DFT results

A (0001)-oriented surface of InScO3 [R-3] (19.4 Å film) was studied in DFT (LDA) (remark: doubtful: it includes the strain energy of another functional's geometry), where its γ_surf equals 1.32 J m-2. A (100)-oriented surface of NiGdSi [P4/nmm] (10.1 Å film) was studied in DFT-PBEsol, where its γ_surf equals 1.51 J m-2. A (110)-oriented surface of cubic gallium(III) antimonide (4.3 Å film) was studied in DFT-PBE (remark: doubtful: it includes the strain energy of another functional's geometry), where its γ_surf equals 0.38 J m-2. Within DFT-PBEsol, a (11-20)-oriented surface of delafossite CuLaO2 (5.7 Å film) is found to have a γ_surf of 0.83 J m-2. Within r2SCAN+D3(BJ)-ATM, a (100)-oriented surface of Na2KAsO4 [I-42m] (11.5 Å film) (remark: doubtful: it includes the strain energy of another functional's geometry) is found to have a γ_surf of 0.68 J m-2. A (001)-oriented surface of LiNbO3 (lithium metaniobate) [C2/c] (4.9 Å film) was studied in r2SCAN+D3(BJ)-ATM (remark: doubtful: it includes the strain energy of another functional's geometry), where its γ_surf equals 1.81 J m-2. Within WC, a (10-10)-oriented surface of ZrHf2C3 [P-3m1] (11.4 Å film) (remark: doubtful: it includes the strain energy of another functional's geometry) is found to have a γ_surf of 4.18 J m-2. The (11-20) surface of KInS2 [R-3m] (5.8 Å film) was studied in DFT (LDA) (remark: doubtful: it includes the strain energy of another functional's geometry), where its γ_surf equals 0.56 J m-2.